First-principles data

1. tetragonal La₂Ru₄GeSb₃ (No. 115): HSE06 hybrid DFT calculated VBM–CBM gap 0.00 eV
2. rhombohedral Hg₂Mg₃Te₅ (No. 160): HSE06 hybrid DFT calculated VBM–CBM gap 1.21 eV
3. orthorhombic Ti₃MoCo₂Si₃ (No. 38), under biaxial strain of -1% in the (001) plane: HSEsol+SOC calculated VBM–CBM gap 0.00 eV
4. tetragonal La₂NiO₄ (No. 139), +4.5% strain along the [001] axis, no transverse cell relaxation: DFT (PBEsol) (remark: not the ground state) calculated VBM–CBM gap 0.00 eV [lab value: unstrained La2NiO4 (K2NiF4 type, I4/mmm): band gap = 4.0 eV]
5. monoclinic CdZrSi₂O₇ (No. 5), under uniaxial strain of -3% in the [100] direction: BEEF-vdW calculated VBM–CBM gap 4.02 eV
6. trigonal Mo₄SeTe₇ (No. 156), under biaxial strain of -2.4% in the (0001) plane: PBE0@PBE calculated VBM–CBM gap 1.68 eV
7. Zr3Ti3N (P1), at 1.5 GPa: DFT (PBEsol) calculated VBM–CBM gap 0.00 eV
8. orthorhombic KUCuS₃ (No. 63), under uniaxial strain of +0.5% in the [001] direction: PBEsol+SOC calculated VBM–CBM gap 0.00 eV
9. cubic Pt₃Al (No. 221), under biaxial strain of -2% in the (111) plane: r2SCAN meta-GGA calculated VBM–CBM gap 0.00 eV
10. triclinic C₁₄H₁₀Sb₄ (No. 2): DFT-LDA calculated VBM–CBM gap 0.00 eV
11. trigonal NbSn₂S₂Se₄ (No. 156), under biaxial strain of +2.4% in the (0001) plane, other dimensions fixed: DFT-LDA calculated VBM–CBM gap 0.00 eV
12. α-tetrathiafulvalene (C6H4S4) (P21/c), at 4 GPa: HSE06+D3(BJ) calculated VBM–CBM gap 1.78 eV
13. rhombohedral KB₂AsO₆ (No. 148), constrained to the KB₂SbO₆ lattice: r2SCAN meta-GGA calculated VBM–CBM gap 3.58 eV
14. Cd2Zn6SeSTe6 (Cm): HLE16 calculated VBM–CBM gap 1.83 eV
15. cubic cesium hexafluorostannate(IV) (No. 225): HSE06 hybrid DFT calculated VBM–CBM gap 8.15 eV
16. monoclinic WV₃O₈ (No. 10): r2SCAN+rVV10 calculated VBM–CBM gap 0.00 eV
17. orthorhombic C₂N₂S (No. 64), constrained to the C₂N₂Se lattice: DFT (PBEsol) calculated VBM–CBM gap 3.82 eV
18. hexagonal Mg₂Cu₃Ge (No. 194): DFT (PBEsol) calculated VBM–CBM gap 0.00 eV
19. tetragonal MoAu₄ (No. 87): DFT-LDA calculated VBM–CBM gap 0.00 eV
20. trigonal Pb₃MnBi₂O₉ (No. 164), constrained to the Ba₃MnBi₂O₉ lattice: DFT (PBEsol) calculated VBM–CBM gap 0.00 eV
21. hexagonal Bi₂CN₂O₂ (No. 194): DD-r2SCANH calculated VBM–CBM gap 3.09 eV
22. rhombohedral NaNCO (No. 160): evGW@r2SCAN calculated VBM–CBM gap 8.81 eV
23. orthorhombic CsGaTe₂ (No. 40), sheared by +0.75% between the [100] and [001] axes: optB88-vdW calculated VBM–CBM gap 1.51 eV
24. trigonal mercuric sulfide (No. 156): r2SCANh+SOC calculated VBM–CBM gap 0.33 eV [lab value: HgS (P3121): band gap = 2.1 eV (red form)]
25. orthorhombic Pt₂CoPdNi₄Si₄ (No. 38), under biaxial strain of -1% in the (001) plane: r2SCAN meta-GGA calculated VBM–CBM gap 0.00 eV
26. tetragonal Ti₆MoFe (No. 139), under uniaxial strain of +1.5% in the [001] direction: DFT (PBEsol) calculated VBM–CBM gap 0.00 eV
27. trigonal ScGe₂SbTe₅ (No. 156): GW (G0W0@HSE06) calculated VBM–CBM gap 0.69 eV
28. C2N2O2Se (Pnma), at 1 GPa: PBE0-1/3 calculated VBM–CBM gap 4.50 eV
29. cubic KYbBr₃ (No. 221), under biaxial strain of +1.5% in the (111) plane, other dimensions fixed: ωB97X (remark: 4f levels left out) calculated VBM–CBM gap 9.28 eV
30. CaMnO2 (P4/mmm), on the lattice of CaFeO2: DFT (PBEsol) calculated VBM–CBM gap 0.00 eV
31. wolframite indium orthotantalate (No. 13), under biaxial strain of +1% in the (001) plane: HSE06 hybrid DFT calculated VBM–CBM gap 5.22 eV
32. trigonal Cu₂Al₃ (No. 164), under biaxial strain of +1.6% in the (101̄0) plane, other dimensions fixed: r2SCAN meta-GGA calculated VBM–CBM gap 0.00 eV